compound	symmetry	functional	onset of direct absorption at 1 per μm [eV]	calculated onset above band gap [eV]	onset of direct absorption at 10 per μm [eV]	direct absorption at 589 nm [per μm]	efficiency of an ideal solar cell 0.5 μm thick by direct absorption [%]
Li2Se2O7	Pnma	r2SCAN shifted to the HSE06 gap	6.00	0.71	6.37	0.00	0.0
In2AlF9	P321	r2SCAN shifted to the HSE06 gap	7.55	0.56	7.98	0.00	0.0